{"formula": "Ag2SeO4", "sg": "I-42m, no. 121", "xc": "r2SCAN meta-GGA", "mean Bader charge (Ag) [e]": 0.71, "mean Bader charge (Se) [e]": 2.90, "mean Bader charge (O) [e]": -1.08}
{"formula": "Hf2WPd", "sg": "P4/mmm, no. 123", "xc": "r2SCAN meta-GGA", "mean Bader charge (Hf) [e]": 1.34, "mean Bader charge (W) [e]": -1.32, "mean Bader charge (Pd) [e]": -1.36}
{"formula": "ScZrCS", "sg": "P-6m2, no. 187", "xc": "r2SCAN meta-GGA", "mean Bader charge (Sc) [e]": 1.72, "mean Bader charge (Zr) [e]": 1.88, "mean Bader charge (C) [e]": -2.19, "mean Bader charge (S) [e]": -1.41}
{"formula": "Th5Ge4As", "sg": "I4/m, no. 87", "xc": "r2SCAN meta-GGA", "mean Bader charge (Th) [e]": 1.80, "mean Bader charge (Ge) [e]": -1.82, "mean Bader charge (As) [e]": -1.73}
{"formula": "Cs2PoO3", "sg": "P321, no. 150", "xc": "r2SCAN+rVV10", "mean Bader charge (Cs) [e]": 0.85, "mean Bader charge (Po) [e]": 1.97, "mean Bader charge (O) [e]": -1.22}
{"formula": "Au2PtIn", "sg": "P4/mmm, no. 123", "xc": "r2SCAN meta-GGA", "mean Bader charge (Au) [e]": -0.27, "mean Bader charge (Pt) [e]": -0.47, "mean Bader charge (In) [e]": 1.01}
{"formula": "YPt5Al", "sg": "P4/mmm, no. 123", "xc": "r2SCAN meta-GGA", "mean Bader charge (Y) [e]": 1.80, "mean Bader charge (Pt) [e]": -0.81, "mean Bader charge (Al) [e]": 2.23}
{"formula": "RuIrPd2", "sg": "R3m, no. 160", "xc": "r2SCAN meta-GGA", "mean Bader charge (Ru) [e]": 0.23, "mean Bader charge (Ir) [e]": -0.10, "mean Bader charge (Pd) [e]": -0.06}
{"formula": "ordered LaCu2As0.5P1.5", "sg": "P-4m2, no. 115", "xc": "r2SCAN meta-GGA", "mean Bader charge (La) [e]": 1.63, "mean Bader charge (Cu) [e]": 0.10, "mean Bader charge (As) [e]": -0.64, "mean Bader charge (P) [e]": -1.01}
{"formula": "C14H17N3", "sg": "P-1, no. 2", "xc": "r2SCAN+rVV10", "mean Bader charge (C) [e]": 0.23, "mean Bader charge (H) [e]": 0.04, "mean Bader charge (N) [e]": -1.32}
{"formula": "BiCuIn4Se8", "sg": "R3m, no. 160", "xc": "r2SCAN+rVV10", "mean Bader charge (Bi) [e]": 1.17, "mean Bader charge (Cu) [e]": 0.48, "mean Bader charge (In) [e]": 1.22, "mean Bader charge (Se) [e]": -0.82}
{"formula": "Rb2Cu3F8", "sg": "C2/m, no. 12", "xc": "r2SCAN+U", "mean Bader charge (Rb) [e]": 0.92, "mean Bader charge (Cu) [e]": 1.42, "mean Bader charge (F) [e]": -0.76}